Formula, Case, Theory, Remark, ¹¹⁵In quadrupolar coupling constant C_Q [MHz], Asymmetry parameter of the nuclear quadrupole interaction
amorphous InGaZnO4 of low density (5.24 g/cm³), "In atom (bonded to 5 O; 2.57 Å from the defect) at interstitial H (charge +1; as a hydroxyl; nearest metals Zn at 2.4 Å, In at 2.6 Å, Zn at 2.6 Å, Zn at 2.8 Å and In at 2.9 Å)", r2SCAN meta-GGA, "such values missed their lab check, which had only other elements; a learned potential made the glass", 246, 0.25